Calculated properties

[r2SCAN] Ba4Na4Se3SF4 (space group I4mm): ΔE_mix vs. P4/nmm BaNaSeF and P4/nmm BaNaSF = 2.197 meV per atom